Computed values

Compound & Symmetry & System & Theory & Specific surface energy [J/m²] \\
\hline
ZrTaN$_3$ (zirconium tantalum nitride) & Pnma & (100) facet, 8.6 Å film & DFT (PBEsol) & 1.3 \\
Mn$_3$Ni intermetallic & I4/mmm & (100) facet, 8.7 Å film & MEAM (force field) & 1.7 \\